Computed values

HSE06 predicts that a N-for-O substitution in low quartz (silicon(IV) oxide) (in its lowest form at each charge) (remark: the supercell may bias an open shell's anisotropy; not checked against measurements) has a slope of the formation energy with tensile biaxial strain in the (001) plane (charge 0) of -11 meV/%, a slope of the formation energy with tensile strain under uniaxial stress along [100] (charge 0, minimum over orientations) of -13 meV/% and a slope of the formation energy with tensile strain under uniaxial stress along [100] (charge 0, maximum over orientations) of 4 meV/%.
r²SCAN gives a Ru-for-Ge substitution in rutile germanium(IV) oxide [P4_2/mnm] (in its lowest form at each charge) (remark: the supercell may bias an open shell's anisotropy; not checked against measurements) a slope of the formation energy with tensile biaxial strain in the (001) plane (charge +1, Fermi level at the valence band top) of -70 meV/% and a slope of the formation energy with tensile strain under uniaxial stress along [100] (charge +1, Fermi level at the valence band top) of -18 meV/%.
HSE06 predicts that a Mo-for-In substitution in cubic diindium trioxide (in its lowest form at each charge) (remark: not checked against measurements) has a slope of the formation energy with tensile biaxial strain in the (001) plane (charge +3, Fermi level at the valence band top, minimum over orientations) of -30 meV/%, a slope of the formation energy with tensile biaxial strain in the (001) plane (charge +3, Fermi level at the valence band top, maximum over orientations) of -5 meV/%, a slope of the formation energy with tensile strain under uniaxial stress along [110] (charge +3, Fermi level at the valence band top, minimum over orientations) of -24 meV/% and a slope of the formation energy with tensile strain under uniaxial stress along [110] (charge +3, Fermi level at the valence band top, maximum over orientations) of 3 meV/%.
r²SCAN gives Ag on Sn's site in rutile SnO2 [P42/mnm] (in its lowest form at each charge) (remark: the supercell may bias an open shell's anisotropy; not checked against measurements) a slope of the formation energy with tensile biaxial strain in the (001) plane (charge 0) of 49 meV/% and a slope of the formation energy with tensile strain under uniaxial stress along [100] (charge 0) of 10 meV/%.
DD-r2SCAN predicts that a Pd-for-Mg substitution in B1 magnesium monoxide (in its lowest form at each charge) (remark: the supercell may bias an open shell's anisotropy; not checked against measurements) has a slope of the formation energy with tensile biaxial strain in the (001) plane (charge 0) of -89 meV/% and a slope of the formation energy with tensile strain under uniaxial stress along [110] (charge 0) of -42 meV/%.
r²SCAN predicts that a W-for-Hf substitution in monoclinic hafnium(IV) oxide (in its lowest form at each charge) (remark: the supercell may bias an open shell's anisotropy; not checked against measurements) has a slope of the formation energy with tensile biaxial strain in the (001) plane (charge +1, Fermi level at the valence band top) of 109 meV/% and a slope of the formation energy with tensile strain under uniaxial stress along [100] (charge +1, Fermi level at the valence band top) of 64 meV/%.
DD-r2SCAN gives the complex formed by a Li-for-Ga substitution and a Li-for-Ga substitution in β-gallium sesquioxide (in its lowest form at each charge) (remark: the pair may not be bound; the supercell may bias an open shell's anisotropy; not checked against measurements) a slope of the formation energy with tensile biaxial strain in the (001) plane (charge -3, Fermi level at the valence band top) of -122 meV/% and a slope of the formation energy with tensile strain under uniaxial stress along [100] (charge -3, Fermi level at the valence band top) of -31 meV/%.
HSE06 gives C on O's site next to C on O's site in monoclinic ZrO2 [P21/c] (in its lowest form at each charge) (remark: the supercell may bias an open shell's anisotropy; not checked against measurements) a slope of the formation energy with tensile biaxial strain in the (001) plane (charge +1, Fermi level at the valence band top) of -54 meV/% and a slope of the formation energy with tensile strain under uniaxial stress along [100] (charge +1, Fermi level at the valence band top) of -34 meV/%.
DD-r2SCAN predicts that a Pd-for-Si substitution in beta-trisilicon tetranitride (in its lowest form at each charge) (remark: the spin is unsure; the supercell may bias an open shell's anisotropy; not checked against measurements) has a slope of the formation energy with tensile biaxial strain in the (001) plane (charge 0) of -162 meV/%, a slope of the formation energy with tensile strain under uniaxial stress along [100] (charge 0, minimum over orientations) of -140 meV/% and a slope of the formation energy with tensile strain under uniaxial stress along [100] (charge 0, maximum over orientations) of 12 meV/%.
HSE06 gives Al on Zr's site next to N on O's site in HfZrO4 [Pc] (an ordered alloy, in its lowest form at each charge) (remark: the supercell may bias an open shell's anisotropy; not checked against measurements) a slope of the formation energy with tensile biaxial strain in the (001) plane (charge -1, Fermi level at the valence band top) of 37 meV/% and a slope of the formation energy with tensile strain under uniaxial stress along [100] (charge -1, Fermi level at the valence band top) of 2 meV/%.
DD-r2SCAN predicts that a missing Si atom in zircon-type hafnium(IV) silicate (in its lowest form at each charge) (remark: the supercell may bias an open shell's anisotropy; not checked against measurements) has a slope of the formation energy with tensile biaxial strain in the (001) plane (charge -1, Fermi level at the valence band top) of -112 meV/%, a slope of the formation energy with tensile strain under uniaxial stress along [100] (charge -1, Fermi level at the valence band top, minimum over orientations) of -62 meV/% and a slope of the formation energy with tensile strain under uniaxial stress along [100] (charge -1, Fermi level at the valence band top, maximum over orientations) of -44 meV/%.
HSEsol gives the complex formed by a Si-for-Ga substitution and the O self-interstitial in indium gallium zinc oxide (InGaZnO4) [P2/m] (with its cations ordered, in its lowest form at each charge) (remark: the pair may not be bound; the supercell may bias an open shell's anisotropy; not checked against measurements) a slope of the formation energy with tensile biaxial strain in the (001) plane (charge +2, Fermi level at the valence band top) of 173 meV/% and a slope of the formation energy with tensile strain under uniaxial stress along [100] (charge +2, Fermi level at the valence band top) of 11 meV/%.
HSE06 gives a Cr-for-Si substitution in sinoite (disilicon dinitride oxide) (in its lowest form at each charge) (remark: the supercell may bias an open shell's anisotropy; not checked against measurements) a slope of the formation energy with tensile biaxial strain in the (001) plane (charge -1, Fermi level at the valence band top) of -182 meV/% and a slope of the formation energy with tensile strain under uniaxial stress along [100] (charge -1, Fermi level at the valence band top) of -104 meV/%.
r²SCAN gives the complex formed by a missing Ca atom and a missing F atom in fluorite calcium difluoride (in its lowest form at each charge) (remark: the supercell may bias an open shell's anisotropy; not checked against measurements) a slope of the formation energy with tensile biaxial strain in the (001) plane (charge -2, Fermi level at the valence band top) of -137 meV/%, a slope of the formation energy with tensile strain under uniaxial stress along [110] (charge -2, Fermi level at the valence band top, minimum over orientations) of -39 meV/% and a slope of the formation energy with tensile strain under uniaxial stress along [110] (charge -2, Fermi level at the valence band top, maximum over orientations) of -34 meV/%.
HSE06 gives Cr on Ti's site in anatase TiO2 [I41/amd] (in its lowest form at each charge) (remark: the supercell may bias an open shell's anisotropy; not checked against measurements) a slope of the formation energy with tensile biaxial strain in the (001) plane (charge -1, Fermi level at the valence band top) of -87 meV/% and a slope of the formation energy with tensile strain under uniaxial stress along [100] (charge -1, Fermi level at the valence band top) of -35 meV/%.
DD-r2SCAN predicts that Si on Al's site next to interstitial H in α-Al2O3 [R-3c] (in its lowest form at each charge) (remark: the supercell may bias an open shell's anisotropy; not checked against measurements) has a slope of the formation energy with tensile biaxial strain in the (001) plane (charge -1, Fermi level at the valence band top) of -376 meV/% and a slope of the formation energy with tensile strain under uniaxial stress along [100] (charge -1, Fermi level at the valence band top) of -133 meV/%.
r²SCAN gives a Cu-for-Y substitution in cubic yttrium sesquioxide (in its lowest form at each charge) (remark: the supercell may bias an open shell's anisotropy; not checked against measurements) a slope of the formation energy with tensile biaxial strain in the (001) plane (charge -1, Fermi level at the valence band top, minimum over orientations) of 23 meV/%, a slope of the formation energy with tensile biaxial strain in the (001) plane (charge -1, Fermi level at the valence band top, maximum over orientations) of 34 meV/%, a slope of the formation energy with tensile strain under uniaxial stress along [110] (charge -1, Fermi level at the valence band top, minimum over orientations) of -27 meV/% and a slope of the formation energy with tensile strain under uniaxial stress along [110] (charge -1, Fermi level at the valence band top, maximum over orientations) of 54 meV/%.
HSEsol gives a Mg-for-Al substitution in rhombohedral perovskite lanthanum aluminium oxide (in its lowest form at each charge) (remark: rough, as the host's stress is far from linear; the supercell may bias an open shell's anisotropy; not checked against measurements) a slope of the formation energy with tensile biaxial strain in the (001) plane (charge +1, Fermi level at the valence band top) of -255 meV/%, a slope of the formation energy with tensile strain under uniaxial stress along [100] (charge +1, Fermi level at the valence band top, minimum over orientations) of -58 meV/% and a slope of the formation energy with tensile strain under uniaxial stress along [100] (charge +1, Fermi level at the valence band top, maximum over orientations) of -32 meV/%.